Within B2GP-PLYP-D3(BJ)//ωB97X-D3(BJ), e + Ta(OH)2 → OH + Ta(OH)+ + 2e (dissociative ionization, gas phase) (remark: not checked against measurements; a ground state's spin is unsure; spin-contaminated) is found to have a 0 K thermochemical limit for the reaction of 12.73 eV.